First-principles data

zircon-type ZrSiO4, cadmium incorporated on the zirconium sublattice (CdZr), substituted fraction x = 1/6 / GGA-PBEsol (remark: doubtful: the moment doesn't fit the electron count, so bands are partly filled on this k-mesh) / theoretical widest DOS gap near the Fermi level EF 4.251 eV / theoretical HOMO-LUMO energy gap ΔEHL 0.000 eV; vs experiment: undoped ZrSiO4 (body-centred tetragonal, I41/amd): band gap 6.5 eV (approximate)
Hf3Zr3ZnBi2 in P31m, no. 157, neutral hafnium-on-bismuth antisite defect (HfBi), simulation box of 27 atoms / GGA-PBEsol / electronic density of states near the Fermi level (within about 0.4 eV) 0.744 states/eV per atom